| Compound | System | Theory | Result |
|---|---|---|---|
| adsorbed SiH<sub>4</sub> on bare Ni(111) | coverage 1.20 per nm², reacted: split into SiH3 (on Ni) and H (on Ni), 1 Si-H bond opened | r2SCAN+rVV10 | net Bader charge on the adsorbate's original atoms -0.03 e; work function shift upon adsorption -0.36 eV; unsigned net spin moment of the adsorbate by Hirshfeld population analysis 0.02 Bohr magnetons |
| F2 adsorbed on bare RuAl(110) | coverage 1.00 per nm², reacted: split into 2 × F (on Al and Ru), 1 F-F bond opened | r2SCAN+rVV10 | net Bader charge on the adsorbate's original atoms -1.70 e; work function shift upon adsorption 0.26 eV |
| HI adsorbed on clean Ge(100)-(2×2), primitive cell, buckled dimers | coverage 0.78 per nm², reacted: split into I (on Ge) and H (on Ge), 1 I-H bond opened | r2SCAN+rVV10 | net Bader charge on the adsorbate's original atoms -0.66 e; adsorption-induced change in vacuum level, ΔE<sub>vac</sub> 0.21 eV |
| ZnMe2 adsorbed on bare Rh(111) | coverage 1.01 per nm², reacted: split into ZnCH3 (on Rh) and CH3 (on Rh), 1 Zn-C bond opened | r2SCAN+rVV10 | net Bader charge on the adsorbate's original atoms 0.04 e; work function shift upon adsorption -0.33 eV |